Calculated properties

## Mg<sub>2</sub>SiO<sub>4</sub> (space group Cmc2<sub>1</sub>), under 10 GPa
PBE0 results
calculated minimum direct band gap: 8.091 eV
experiment: Mg2SiO4 (forsterite, Pnma) at ambient pressure: band gap = 7.8 eV

## TaInS<sub>2</sub> (space group P-6m2), -1.2% uniaxial deformation along [0001]
HSE06 hybrid DFT results
calculated band gap E<sub>g</sub>: 0.0 eV

## ScInS<sub>3</sub> (space group P2<sub>1</sub>/m)
HSE06+D3 results
min. optical phonon freq. at Γ (imag. as negative): 30.13 cm^-1

## LaY<sub>2</sub>NC<sub>2</sub> (space group P-3m1), -2% (0001) biaxial strain
PET-OMAD-S (machine-learned potential) results
remark: without LO-TO splitting
highest phonon wavenumber at q = 0 (without LO–TO splitting): 466 cm^-1

## Zr3Mo (space group Immm)
GGA-PBEsol results
V/N: 20 A^3/atom

## BeAg2I4 (space group I-42m)
PET-MAD-S 1.6 (machine-learned potential) results
elastic constant C<sub>44</sub>: 9.47 GPa
Poisson's ratio (Voigt–Reuss–Hill average): 0.358
longitudinal wave velocity of the polycrystalline aggregate: 2.058 km s⁻¹
speed of sound (shear waves, polycrystal): 0.968 km s⁻¹
Debye characteristic temperature from elastic data: 98.83 K

## RuAsTe (space group P2<sub>1</sub>/c), shear strain of +5.4% between the [100] and [010] directions
GGA-PBEsol results
min. optical phonon freq. at Γ (imag. as negative): 95.45 cm^-1

## Fr<sub>3</sub>CsPt<sub>2</sub>H<sub>4</sub> (space group Amm2), -1.5% (100) biaxial strain
HISS results
calculated minimum direct band gap: 2.311 eV
strain energy per atom: 1.403 meV atom⁻¹
average in-plane normal stress (+ tensile, − compressive): -0.574 GPa

## Hf<sub>8</sub>In (space group I4/mmm)
r2SCAN meta-GGA results
mass density: 12.83 g/cm³
average nearest-neighbor distance: 3.107 Å
a-axis lattice constant: 9.579 Å
length of lattice vector c: 4.352 Å
Hf–neighbour distance averaged over the 12 closest atoms: 3.152 Å

## NbAu4 (space group I4/m), -1.6% uniaxial strain along [001]
TM results
V/N: 17 A^3/atom

## ordered Cs<sub>0.75</sub>Rb<sub>0.25</sub>O (space group C2)
MACE-MPA-0 (machine-learned potential) results
B<sub>0</sub>: 22 GPa

## Si<sub>3</sub>Ge<sub>2</sub>C (space group Imm2)
revTPSS results
average DOS within approximately ±0.4 eV of the Fermi level: 0.092 states/eV per atom

## MgGa<sub>2</sub>SiO<sub>6</sub> (space group R3)
AM05 results
calculated minimum direct band gap: 3.954 eV

## MgGe2O5 (space group Cmcm)
GGA-PBEsol results
m<sub>e</sub>*: 0.30 m0

## Rh4AlGaSi4 (space group C2/m)
GGA-PBEsol results
average DOS within approximately ±0.4 eV of the Fermi level: 0.244 states/eV per atom
shear modulus (VRH average): 61.40 GPa
aggregate Young's modulus Y (VRH): 165.7 GPa
highest Γ-point phonon frequency of the simulation cell: 415.9 cm^-1
ΔE<sub>mix</sub> vs. P-3m1 Rh<sub>2</sub>AlSi<sub>2</sub> and P-3m1 Rh<sub>2</sub>GaSi<sub>2</sub>: 0.097 meV atom⁻¹
Poisson's ratio (Voigt–Reuss–Hill average): 0.350

## MgV<sub>2</sub>O<sub>2</sub>F<sub>8</sub> (space group C2/m)
HSE06+D3(BJ) results
B<sub>0</sub>: 24 GPa